Simulation summary

[rev-vdW-DF2] bare (111)-oriented copper surface, ordered monolayer of the thiol C6H6S (R-SH → RS* + ½ H2, R = phenyl), 3.64 molecules/nm², 1 per cell (remark: not checked against measurements): work function of the bare surface = 5.07 eV
[optB88-vdW on rev-vdW-DF2 geometries] bare (0001)-oriented ruthenium surface, ordered monolayer of the carboxylic acid C12H24O3 (R-COOH → RCOO* + ½ H2, R = 11-hydroxyundecyl), 3.97 molecules/nm², 1 per cell (remark: not checked against measurements; noisy by about 0.05 eV): work function of the bare surface = 5.32 eV
[optB88-vdW on rev-vdW-DF2 geometries] bare (110)-oriented molybdenum surface, ordered monolayer of the alcohol C18H38O (R-OH → RO* + ½ H2, R = octadecyl), 4.09 molecules/nm², 2 per cell (remark: not checked against measurements; noisy by about 0.05 eV): work function of the bare surface = 4.85 eV
[optB88-vdW on rev-vdW-DF2 geometries] bare Au(111), ordered monolayer of the phosphonic acid C10H6F17O3P (R-PO(OH)2 → RPO3H* + ½ H2, R = 1H,1H,2H,2H-perfluorodecyl), 2.75 molecules per nm², 1 per cell (remark: not checked against measurements; noisy by about 0.05 eV; without the herringbone reconstruction): work function of the bare surface = 5.49 eV